Relaxed structures from a DFT study of Rh(hfac)(CO) adsorbed on Rh(100)

They can include metastable forms and reference structures, such as a clean host or a free molecule. Learned potentials proposed many of the starting structures, and made any amorphous part.

A slab (C6F6HO3Rh126), relaxed in rev-vdW-DF2 with the first 75 atoms held:
142
Lattice="13.4753 0 0 0 13.4753 0 0 0 25" pbc="T T F"
Rh 0 0 6
Rh 2.695 0 6
Rh 5.39 0 6
Rh 8.085 0 6
Rh 10.78 0 6
Rh 0 2.695 6
Rh 2.695 2.695 6
Rh 5.39 2.695 6
Rh 8.085 2.695 6
Rh 10.78 2.695 6
Rh 0 5.39 6
Rh 2.695 5.39 6
Rh 5.39 5.39 6
Rh 8.085 5.39 6
Rh 10.78 5.39 6
Rh 0 8.085 6
Rh 2.695 8.085 6
Rh 5.39 8.085 6
Rh 8.085 8.085 6
Rh 10.78 8.085 6
Rh 0 10.78 6
Rh 2.695 10.78 6
Rh 5.39 10.78 6
Rh 8.085 10.78 6
Rh 10.78 10.78 6
Rh 1.348 1.348 7.906
Rh 4.043 1.348 7.906
Rh 6.738 1.348 7.906
Rh 9.433 1.348 7.906
Rh 12.128 1.348 7.906
Rh 1.348 4.043 7.906
Rh 4.043 4.043 7.906
Rh 6.738 4.043 7.906
Rh 9.433 4.043 7.906
Rh 12.128 4.043 7.906
Rh 1.348 6.738 7.906
Rh 4.043 6.738 7.906
Rh 6.738 6.738 7.906
Rh 9.433 6.738 7.906
Rh 12.128 6.738 7.906
Rh 1.348 9.433 7.906
Rh 4.043 9.433 7.906
Rh 6.738 9.433 7.906
Rh 9.433 9.433 7.906
Rh 12.128 9.433 7.906
Rh 1.348 12.128 7.906
Rh 4.043 12.128 7.906
Rh 6.738 12.128 7.906
Rh 9.433 12.128 7.906
Rh 12.128 12.128 7.906
Rh 0 0 9.811
Rh 2.695 0 9.811
Rh 5.39 0 9.811
Rh 8.085 0 9.811
Rh 10.78 0 9.811
Rh 0 2.695 9.811
Rh 2.695 2.695 9.811
Rh 5.39 2.695 9.811
Rh 8.085 2.695 9.811
Rh 10.78 2.695 9.811
Rh 0 5.39 9.811
Rh 2.695 5.39 9.811
Rh 5.39 5.39 9.811
Rh 8.085 5.39 9.811
Rh 10.78 5.39 9.811
Rh 0 8.085 9.811
Rh 2.695 8.085 9.811
Rh 5.39 8.085 9.811
Rh 8.085 8.085 9.811
Rh 10.78 8.085 9.811
Rh 0 10.78 9.811
Rh 2.695 10.78 9.811
Rh 5.39 10.78 9.811
Rh 8.085 10.78 9.811
Rh 10.78 10.78 9.811
Rh 1.354 1.343 11.72
Rh 6.738 1.349 11.726
Rh 9.433 1.344 11.725
Rh 4.046 1.352 11.727
Rh 12.127 1.351 11.719
Rh 1.351 4.036 11.718
Rh 6.738 4.043 11.728
Rh 9.435 4.045 11.723
Rh 12.138 4.048 11.725
Rh 4.047 6.738 11.735
Rh 6.747 6.735 11.728
Rh 12.118 6.734 11.723
Rh 1.343 6.751 11.74
Rh 9.447 6.755 11.747
Rh 4.029 9.419 11.739
Rh 6.736 9.431 11.722
Rh 9.434 9.429 11.742
Rh 12.122 9.432 11.729
Rh 1.34 9.45 11.744
Rh 1.338 12.121 11.739
Rh 4.043 12.125 11.722
Rh 6.739 12.128 11.723
Rh 9.44 12.116 11.741
Rh 12.122 12.132 11.735
Rh 4.031 4.058 11.751
Rh 0.013 0.034 13.544
Rh 13.471 2.695 13.548
Rh 10.784 5.359 13.545
Rh 8.081 0 13.551
Rh 10.774 0.023 13.554
Rh 2.694 2.676 13.552
Rh 5.395 2.691 13.555
Rh 8.091 2.697 13.554
Rh 10.78 2.693 13.554
Rh 5.419 5.39 13.553
Rh 8.098 5.388 13.556
Rh 13.466 5.353 13.563
Rh 0.011 8.121 13.552
Rh 2.709 8.095 13.597
Rh 5.401 8.091 13.557
Rh 8.072 8.085 13.555
Rh 0.017 10.831 13.617
Rh 2.722 10.788 13.558
Rh 5.392 10.779 13.556
Rh 8.065 10.78 13.552
Rh 10.769 10.8 13.643
Rh 2.706 13.469 13.556
Rh 5.39 13.473 13.553
Rh 2.751 5.351 13.695
Rh 10.781 8.035 13.711
Rh 1.192 6.686 15.403
O 12.891 10.822 15.537
C 11.677 8.066 15.648
O 13.038 8.085 15.581
C 10.943 9.327 15.595
C 11.572 10.661 15.611
C 2.769 5.551 15.659
H 9.949 9.297 16.047
F 11.278 12.931 16.343
F 11.63 5.794 16.422
O 3.36 5.198 16.619
F 9.581 11.575 16.624
C 10.935 11.644 16.609
F 9.811 6.982 16.699
C 11.16 7.046 16.666
F 11.585 7.385 17.909
F 11.366 11.371 17.862

A slab (C6F6HO3Rh126), relaxed in rev-vdW-DF2 with the first 75 atoms held:
142
Lattice="13.4753 0 0 0 13.4753 0 0 0 25" pbc="T T F"
Rh 0 0 6
Rh 2.695 0 6
Rh 5.39 0 6
Rh 8.085 0 6
Rh 10.78 0 6
Rh 0 2.695 6
Rh 2.695 2.695 6
Rh 5.39 2.695 6
Rh 8.085 2.695 6
Rh 10.78 2.695 6
Rh 0 5.39 6
Rh 2.695 5.39 6
Rh 5.39 5.39 6
Rh 8.085 5.39 6
Rh 10.78 5.39 6
Rh 0 8.085 6
Rh 2.695 8.085 6
Rh 5.39 8.085 6
Rh 8.085 8.085 6
Rh 10.78 8.085 6
Rh 0 10.78 6
Rh 2.695 10.78 6
Rh 5.39 10.78 6
Rh 8.085 10.78 6
Rh 10.78 10.78 6
Rh 1.348 1.348 7.906
Rh 4.043 1.348 7.906
Rh 6.738 1.348 7.906
Rh 9.433 1.348 7.906
Rh 12.128 1.348 7.906
Rh 1.348 4.043 7.906
Rh 4.043 4.043 7.906
Rh 6.738 4.043 7.906
Rh 9.433 4.043 7.906
Rh 12.128 4.043 7.906
Rh 1.348 6.738 7.906
Rh 4.043 6.738 7.906
Rh 6.738 6.738 7.906
Rh 9.433 6.738 7.906
Rh 12.128 6.738 7.906
Rh 1.348 9.433 7.906
Rh 4.043 9.433 7.906
Rh 6.738 9.433 7.906
Rh 9.433 9.433 7.906
Rh 12.128 9.433 7.906
Rh 1.348 12.128 7.906
Rh 4.043 12.128 7.906
Rh 6.738 12.128 7.906
Rh 9.433 12.128 7.906
Rh 12.128 12.128 7.906
Rh 0 0 9.811
Rh 2.695 0 9.811
Rh 5.39 0 9.811
Rh 8.085 0 9.811
Rh 10.78 0 9.811
Rh 0 2.695 9.811
Rh 2.695 2.695 9.811
Rh 5.39 2.695 9.811
Rh 8.085 2.695 9.811
Rh 10.78 2.695 9.811
Rh 0 5.39 9.811
Rh 2.695 5.39 9.811
Rh 5.39 5.39 9.811
Rh 8.085 5.39 9.811
Rh 10.78 5.39 9.811
Rh 0 8.085 9.811
Rh 2.695 8.085 9.811
Rh 5.39 8.085 9.811
Rh 8.085 8.085 9.811
Rh 10.78 8.085 9.811
Rh 0 10.78 9.811
Rh 2.695 10.78 9.811
Rh 5.39 10.78 9.811
Rh 8.085 10.78 9.811
Rh 10.78 10.78 9.811
Rh 1.344 1.349 11.725
Rh 4.046 1.349 11.725
Rh 6.746 1.334 11.739
Rh 9.433 1.339 11.741
Rh 12.119 1.333 11.739
Rh 1.348 4.043 11.726
Rh 4.042 4.043 11.726
Rh 6.738 4.042 11.722
Rh 9.433 4.03 11.717
Rh 12.128 4.042 11.722
Rh 1.344 6.736 11.728
Rh 4.046 6.736 11.728
Rh 9.433 6.732 11.732
Rh 6.75 6.752 11.744
Rh 12.116 6.752 11.744
Rh 1.352 9.425 11.716
Rh 4.039 9.425 11.716
Rh 6.74 9.44 11.725
Rh 12.126 9.44 11.725
Rh 1.352 12.131 11.716
Rh 4.039 12.131 11.716
Rh 6.742 12.124 11.736
Rh 9.433 12.135 11.73
Rh 12.124 12.124 11.737
Rh 9.433 9.447 11.767
Rh 0.047 10.768 13.531
Rh 2.695 10.779 13.547
Rh 5.343 10.768 13.531
Rh 0.026 0.006 13.552
Rh 5.364 0.005 13.552
Rh 2.695 2.691 13.553
Rh 5.393 2.699 13.552
Rh 8.085 2.701 13.551
Rh 10.78 2.701 13.551
Rh 13.473 2.699 13.552
Rh 0.003 5.388 13.553
Rh 2.695 5.391 13.553
Rh 5.387 5.388 13.553
Rh 8.072 5.353 13.55
Rh 10.793 5.353 13.55
Rh 0.005 8.077 13.555
Rh 2.695 8.084 13.556
Rh 5.385 8.077 13.555
Rh 7.976 10.782 13.613
Rh 10.889 10.781 13.613
Rh 2.695 13.474 13.551
Rh 8.05 0.009 13.673
Rh 10.816 0.01 13.677
Rh 8.076 8.025 13.67
Rh 10.788 8.024 13.671
C 9.429 7.655 15.257
Rh 9.434 9.621 15.362
O 7.987 11.356 15.599
O 10.882 11.352 15.599
C 8.137 12.701 15.649
C 9.437 13.361 15.614
C 10.734 12.698 15.652
H 9.438 0.894 16.034
O 9.429 6.817 16.117
F 5.854 12.935 16.352
F 13.018 12.925 16.355
C 7.128 13.31 16.633
C 11.744 13.303 16.636
F 7.166 1.188 16.651
F 11.709 1.181 16.656
F 7.397 12.88 17.89
F 11.474 12.872 17.893

A slab (C6F6HO3Rh126), relaxed in rev-vdW-DF2 with the first 75 atoms held:
142
Lattice="13.4753 0 0 0 13.4753 0 0 0 25" pbc="T T F"
Rh 0 0 6
Rh 2.695 0 6
Rh 5.39 0 6
Rh 8.085 0 6
Rh 10.78 0 6
Rh 0 2.695 6
Rh 2.695 2.695 6
Rh 5.39 2.695 6
Rh 8.085 2.695 6
Rh 10.78 2.695 6
Rh 0 5.39 6
Rh 2.695 5.39 6
Rh 5.39 5.39 6
Rh 8.085 5.39 6
Rh 10.78 5.39 6
Rh 0 8.085 6
Rh 2.695 8.085 6
Rh 5.39 8.085 6
Rh 8.085 8.085 6
Rh 10.78 8.085 6
Rh 0 10.78 6
Rh 2.695 10.78 6
Rh 5.39 10.78 6
Rh 8.085 10.78 6
Rh 10.78 10.78 6
Rh 1.348 1.348 7.906
Rh 4.043 1.348 7.906
Rh 6.738 1.348 7.906
Rh 9.433 1.348 7.906
Rh 12.128 1.348 7.906
Rh 1.348 4.043 7.906
Rh 4.043 4.043 7.906
Rh 6.738 4.043 7.906
Rh 9.433 4.043 7.906
Rh 12.128 4.043 7.906
Rh 1.348 6.738 7.906
Rh 4.043 6.738 7.906
Rh 6.738 6.738 7.906
Rh 9.433 6.738 7.906
Rh 12.128 6.738 7.906
Rh 1.348 9.433 7.906
Rh 4.043 9.433 7.906
Rh 6.738 9.433 7.906
Rh 9.433 9.433 7.906
Rh 12.128 9.433 7.906
Rh 1.348 12.128 7.906
Rh 4.043 12.128 7.906
Rh 6.738 12.128 7.906
Rh 9.433 12.128 7.906
Rh 12.128 12.128 7.906
Rh 0 0 9.811
Rh 2.695 0 9.811
Rh 5.39 0 9.811
Rh 8.085 0 9.811
Rh 10.78 0 9.811
Rh 0 2.695 9.811
Rh 2.695 2.695 9.811
Rh 5.39 2.695 9.811
Rh 8.085 2.695 9.811
Rh 10.78 2.695 9.811
Rh 0 5.39 9.811
Rh 2.695 5.39 9.811
Rh 5.39 5.39 9.811
Rh 8.085 5.39 9.811
Rh 10.78 5.39 9.811
Rh 0 8.085 9.811
Rh 2.695 8.085 9.811
Rh 5.39 8.085 9.811
Rh 8.085 8.085 9.811
Rh 10.78 8.085 9.811
Rh 0 10.78 9.811
Rh 2.695 10.78 9.811
Rh 5.39 10.78 9.811
Rh 8.085 10.78 9.811
Rh 10.78 10.78 9.811
Rh 1.335 1.336 11.739
Rh 6.747 1.348 11.728
Rh 12.131 1.345 11.731
Rh 4.044 1.352 11.721
Rh 4.041 4.044 11.729
Rh 6.741 4.038 11.725
Rh 12.126 4.046 11.737
Rh 1.336 4.057 11.744
Rh 9.443 4.05 11.741
Rh 1.355 6.746 11.719
Rh 4.045 6.734 11.725
Rh 6.73 6.733 11.72
Rh 9.433 6.736 11.737
Rh 12.117 6.743 11.747
Rh 1.331 9.447 11.747
Rh 4.034 9.437 11.723
Rh 6.721 9.433 11.717
Rh 9.413 9.425 11.707
Rh 12.14 9.429 11.718
Rh 1.345 12.126 11.735
Rh 4.042 12.128 11.723
Rh 6.737 12.127 11.724
Rh 9.431 12.126 11.733
Rh 12.126 12.123 11.735
Rh 9.461 1.322 11.763
Rh 2.72 0.006 13.545
Rh 0.007 2.688 13.547
Rh 2.705 8.093 13.548
Rh 8.037 8.08 13.534
Rh 0.051 0.021 13.595
Rh 5.397 -0.001 13.553
Rh 2.702 2.696 13.554
Rh 5.393 2.694 13.554
Rh 8.087 2.694 13.559
Rh 10.778 2.695 13.56
Rh 2.707 5.393 13.553
Rh 5.398 5.388 13.556
Rh 8.076 5.379 13.558
Rh 10.764 5.378 13.602
Rh 0.052 8.089 13.558
Rh 5.376 8.087 13.553
Rh 10.681 8.09 13.589
Rh 10.746 10.733 13.575
Rh 2.713 10.783 13.561
Rh 5.385 10.779 13.556
Rh 8.061 10.779 13.55
Rh 10.761 13.447 13.633
Rh 8.081 13.471 13.557
Rh 0.037 5.337 13.703
Rh 0.008 10.75 13.709
O 12.312 13.009 15.252
Rh 12.2 6.946 15.386
O 10.947 8.683 15.546
C 11.099 10.07 15.53
C 13.162 5.251 15.649
C 12.509 10.534 15.622
C 12.99 11.893 15.585
H 13.159 9.845 16.181
F 8.855 10.23 16.374
F 1.279 13.354 16.355
O 13.391 4.58 16.593
C 10.136 10.633 16.588
F 10.139 11.981 16.636
C 0.633 12.194 16.602
F 1.564 11.208 16.656
F 10.49 10.184 17.819
F 0.083 12.297 17.836

A slab (C6F6HO3Rh126), relaxed in rev-vdW-DF2 with the first 75 atoms held:
142
Lattice="13.4753 0 0 0 13.4753 0 0 0 25" pbc="T T F"
Rh 0 0 6
Rh 2.695 0 6
Rh 5.39 0 6
Rh 8.085 0 6
Rh 10.78 0 6
Rh 0 2.695 6
Rh 2.695 2.695 6
Rh 5.39 2.695 6
Rh 8.085 2.695 6
Rh 10.78 2.695 6
Rh 0 5.39 6
Rh 2.695 5.39 6
Rh 5.39 5.39 6
Rh 8.085 5.39 6
Rh 10.78 5.39 6
Rh 0 8.085 6
Rh 2.695 8.085 6
Rh 5.39 8.085 6
Rh 8.085 8.085 6
Rh 10.78 8.085 6
Rh 0 10.78 6
Rh 2.695 10.78 6
Rh 5.39 10.78 6
Rh 8.085 10.78 6
Rh 10.78 10.78 6
Rh 1.348 1.348 7.906
Rh 4.043 1.348 7.906
Rh 6.738 1.348 7.906
Rh 9.433 1.348 7.906
Rh 12.128 1.348 7.906
Rh 1.348 4.043 7.906
Rh 4.043 4.043 7.906
Rh 6.738 4.043 7.906
Rh 9.433 4.043 7.906
Rh 12.128 4.043 7.906
Rh 1.348 6.738 7.906
Rh 4.043 6.738 7.906
Rh 6.738 6.738 7.906
Rh 9.433 6.738 7.906
Rh 12.128 6.738 7.906
Rh 1.348 9.433 7.906
Rh 4.043 9.433 7.906
Rh 6.738 9.433 7.906
Rh 9.433 9.433 7.906
Rh 12.128 9.433 7.906
Rh 1.348 12.128 7.906
Rh 4.043 12.128 7.906
Rh 6.738 12.128 7.906
Rh 9.433 12.128 7.906
Rh 12.128 12.128 7.906
Rh 0 0 9.811
Rh 2.695 0 9.811
Rh 5.39 0 9.811
Rh 8.085 0 9.811
Rh 10.78 0 9.811
Rh 0 2.695 9.811
Rh 2.695 2.695 9.811
Rh 5.39 2.695 9.811
Rh 8.085 2.695 9.811
Rh 10.78 2.695 9.811
Rh 0 5.39 9.811
Rh 2.695 5.39 9.811
Rh 5.39 5.39 9.811
Rh 8.085 5.39 9.811
Rh 10.78 5.39 9.811
Rh 0 8.085 9.811
Rh 2.695 8.085 9.811
Rh 5.39 8.085 9.811
Rh 8.085 8.085 9.811
Rh 10.78 8.085 9.811
Rh 0 10.78 9.811
Rh 2.695 10.78 9.811
Rh 5.39 10.78 9.811
Rh 8.085 10.78 9.811
Rh 10.78 10.78 9.811
Rh 1.353 1.346 11.733
Rh 4.049 1.346 11.748
Rh 6.735 1.34 11.716
Rh 9.433 1.361 11.742
Rh 12.124 1.351 11.745
Rh 1.347 4.04 11.729
Rh 4.045 4.039 11.74
Rh 9.435 4.036 11.742
Rh 12.121 4.038 11.737
Rh 6.734 4.051 11.725
Rh 1.347 6.737 11.729
Rh 4.043 6.734 11.729
Rh 6.734 6.745 11.722
Rh 9.437 6.74 11.72
Rh 12.13 6.736 11.727
Rh 1.348 9.433 11.728
Rh 4.041 9.437 11.728
Rh 6.734 9.434 11.722
Rh 9.44 9.425 11.723
Rh 12.129 9.437 11.733
Rh 1.351 12.13 11.731
Rh 4.058 12.135 11.749
Rh 6.734 12.131 11.734
Rh 9.436 12.113 11.707
Rh 12.116 12.142 11.752
Rh 8.088 5.434 13.538
Rh 8.085 10.76 13.543
Rh 8.089 13.409 13.503
Rh 0.027 -0.001 13.56
Rh 2.701 0 13.559
Rh 0.001 2.702 13.56
Rh 2.688 2.696 13.563
Rh 5.408 2.673 13.627
Rh 10.774 2.691 13.619
Rh 8.08 2.789 13.582
Rh 0 5.389 13.557
Rh 2.693 5.388 13.555
Rh 5.388 5.401 13.559
Rh 10.789 5.394 13.56
Rh -0.001 8.084 13.556
Rh 2.697 8.085 13.556
Rh 5.391 8.088 13.556
Rh 8.085 8.092 13.552
Rh 10.781 8.075 13.558
Rh 0.004 10.777 13.557
Rh 2.693 10.781 13.557
Rh 5.389 10.764 13.561
Rh 10.777 10.766 13.555
Rh 5.436 0 13.67
Rh 10.829 13.445 13.698
Rh 9.165 1.221 15.409
O 7.511 2.536 15.539
C 6.163 2.215 15.568
C 10.877 0.276 15.666
C 5.785 0.772 15.709
H 4.743 0.644 16.031
F 5.751 4.419 16.444
C 6.676 13.326 16.374
O 11.565 0.03 16.59
F 4.143 2.943 16.642
C 5.49 3.103 16.629
O 7.916 13.415 16.576
F 4.757 11.886 16.734
F 6.739 10.966 16.764
C 6.052 12.087 17.069
F 5.943 2.78 17.869
F 6.108 12.263 18.406
